Simulation summary

According to harmonic transition-state theory on r2SCAN+rVV10//rev-vdW-DF2, the reaction Ru(acac)2(CO)2* → Ru(acac)2(CO)* + CO* on Ru(10-15) precovered with 4.1 CH3 per nm² (1.69 nm² cell, acac: acetylacetonate) (remark: the same calculation in rev-vdW-DF2 missed its lab check on clean surfaces' barriers; any barrier to entering the layer is left out; may be too fast, as any rise to the separated fragments isn't counted) has a log10 γ (reaction probability per gas-phase collision with the surface, no blocking by the layer, 300 °C) of 0.0. At the harmonic transition-state theory on rev-vdW-DF2 level, the elementary step CH3CH2OH* → CH2CH2OH* + H* on Mo(110) precovered with 2.3 cyclopentadienyl groups per nm² (surface cell area 1.75 nm²) (remark: this method missed its lab check on clean surfaces' barriers; any barrier to entering the layer is left out) shows a log10 γ (reaction probability per gas-phase collision with the surface, no blocking by the layer, 300 °C) of -4.0.